Simulation summary

r²SCAN+rVV10 gives a surface Ga atom (bonded to 3 O, and to F of the adsorbate; 0.1 Å above the adsorbate-free surface's top heavy atom) beside reacted MoF6 (split into F4Mo (on Ga and O) and 2 × F (on Ga)) on pristine β-Ga2O3(010) (adsorbate coverage of 0.73 per nm²) (remark: the surface is metastable, as it has a lower form; other products may be lower) a Ga-O bond length (min) of 1.76 angstrom, a Ga-O bond length (max) of 1.94 angstrom and a Ga–F(ads) bond length of 1.76 angstrom.